DFT results

r2SCAN+rVV10 gives Pm3CeCs4S8 (R-3m, No. 166) a μ_Ce (excl. Pm 4f moments) of 0.99 μ_B.